Calculated properties

We ran rVV10 on CdSnGe2O6 [R3] (remark: doubtful: it relaxed to a cell whose proportions differ from the given one's by over 8%; without LO-TO splitting) and found that its ω_max(Γ) is 638 cm^-1. We ran DFT (PBEsol) on LaNiO4 [P-1] (under uniaxial strain of -2% in the [001] direction) (remark: without LO-TO splitting) and found that its ω_max(Γ) is 898 cm^-1. We ran hybrid DFT (HSE06) on BaSr5SSe3Te2 [Cm] (under uniaxial strain of -2.4% in the [100] direction, other dimensions fixed) (remark: without LO-TO splitting) and found that its ω_max(Γ) is 191 cm^-1. We ran DFT (PBEsol) on anti-CdI2-type Ti2O [P-3m1] (remark: without LO-TO splitting) and found that its ω_max(Γ) is 506 cm^-1.